Simulation summary

## α-quartz SiO2(10-10) with 7.6 vicinal silanols per nm², etch step (*O)3Si(OH) + H2O(g) + H2O(g) → (*O)2Si(OH)2 + *OH + H2O(g) (H2O breaking the Si-O back bond, with a second H2O as the proton's relay), supercell cross-section 1.31 nm²
rev-vdW-DF2//r2SCAN+rVV10 results
remark: not checked against measurements; a better way to the gas may need less
energy required to desorb the volatile reaction product: 0.77 eV

## monoclinic HfO2 (space group P21/c), Ni on Hf's site, charge -2, 2 unpaired electrons
HSE06 results
d(Ni–O) to the closest O atom: 1.97 Å
k_stretch(Ni–O) for the nearest O: 5.8 eV/Å²
Ni–O distance to the 2nd nearest O atom: 2.04 Å
Ni–O stretching force constant for the 2nd nearest O atom: 3.5 eV/Å²
interatomic distance r(Ni–O) to the 3rd closest O atom: 2.09 Å
spring constant for stretching between nickel and the 3rd closest oxygen atom: 1.1 eV/Å²